We ran LAK on r2SCAN geometries on a Zn atom (bonded to 4 O; 3.36 Å from the defect) at interstitial H (charge +1; as a hydroxyl; nearest metals Zn at 2.5 Å, Zn at 2.7 Å, Zn at 2.8 Å, Ga at 2.8 Å and Ga at 3.1 Å) in a-GaZnO (Ga:Zn = 1:2) (remark: such values missed their lab check; a learned potential made the glass; includes a lasting rearrangement of the glass) and found that its quadrupole coupling C_Q of ⁶⁷Zn is -21.4 MHz.